At the LDA level, monoclinic TiV3O8 (Cm) (biaxial ε∥ = -2.4%, (001) plane) shows a density of states within about 0.4 eV of the Fermi level of 0.434 states/eV per atom, a spin polarisation near the Fermi level of 75.71 % and a largest spin moment on one atom of 1.103 μB.
According to PBE, magnesioferrite (magnesium ferrite) (remark: not the ground state) has a density of states within about 0.4 eV of the Fermi level of 0.575 states/eV per atom, a spin polarisation near the Fermi level of 2.16 % and a largest spin moment on one atom of 3.906 μB. As measured, it has an ordered moment of 2.48 μB (spinel, for Fe, Fe3+ on octahedral B site, 14 mol% Mg on A sites, neutron diffraction).
According to PBE+D3(BJ), SbB7N8 (P-6m2) (on the lattice of AlB7N8) has a density of states within about 0.4 eV of the Fermi level of 0.060 states/eV per atom.
According to PBEsol, rhombohedral Ta5Ti2C6Si (R3m) (using the Ta5V2C6Si cell parameters) has a density of states within about 0.4 eV of the Fermi level of 0.388 states/eV per atom.
At the optB88-vdW level, hexagonal KCo2Zn9 (P6/mmm) shows a density of states within about 0.4 eV of the Fermi level of 0.547 states/eV per atom.
According to r²SCAN, SrMg2 (Cmcm) has a density of states within about 0.4 eV of the Fermi level of 0.623 states/eV per atom.
At the PBE+D3(BJ) level, orthorhombic SbI4 (Imma) (remark: doubtful) shows a density of states within about 0.4 eV of the Fermi level of 0.700 states/eV per atom.
At the PBEsol level, ZrTi7Si8 (Amm2) (-1.6% biaxial strain in the (100) plane) shows a density of states within about 0.4 eV of the Fermi level of 0.587 states/eV per atom, an energy relative to the unstrained cell of 4.779 meV/atom and a mean in-plane stress, positive in tension of -3.236 GPa.
At the PBE level, tetragonal Fe2PtPd (P4/mmm) ((100)-layered antiferromagnetic order) shows a density of states within about 0.4 eV of the Fermi level of 1.422 states/eV per atom and a largest spin moment on one atom of 2.760 μB.
According to PBEsol, tetragonal BaPbNb2O6 (P4/mmm) (ordered, space group P4/mmm, 67% unlike pairs) has a density of states within about 0.4 eV of the Fermi level of 0.287 states/eV per atom and an energy relative to the Fm-3m order of 3.612 meV/atom.
According to PBEsol, W3C (Pnma) (-1.6% biaxial strain in the (010) plane) has a density of states within about 0.4 eV of the Fermi level of 0.444 states/eV per atom, an energy relative to the unstrained cell of 13.02 meV/atom and a mean in-plane stress, positive in tension of -9.905 GPa.
At the PBEsol level, tetragonal Fe2PtNi9 (P4/mmm) shows a density of states within about 0.4 eV of the Fermi level of 1.016 states/eV per atom, a spin polarisation near the Fermi level of -49.94 % and a largest spin moment on one atom of 2.735 μB.
According to LDA, monoclinic ordered Zr0.5Ti0.5Si2 (C2/m) has a density of states within about 0.4 eV of the Fermi level of 0.314 states/eV per atom.
At the r²SCAN level, hexagonal ordered Ni2Si0.25Ge0.75 (P-6m2) (at a pressure of 4 GPa) shows a density of states within about 0.4 eV of the Fermi level of 0.500 states/eV per atom.
According to rVV10, monoclinic Pd2TeSeS2 (P21) has a density of states within about 0.4 eV of the Fermi level of 0.175 states/eV per atom.
At the PBEsol level, trigonal Pd2Ni7Sn3 (P3m1) shows a density of states within about 0.4 eV of the Fermi level of 0.734 states/eV per atom.